{"formula": "Y₆S₃Te₅Se", "sg": "Cm", "xc": "HSE06+D3(BJ)", "remark": "doubtful: it includes the strain energy of another functional's geometry", "excess enthalpy over a mechanical mixture of R3m Y₂SSe₂ and R3m Y₂STe₂ [meV atom⁻¹]": 13.55}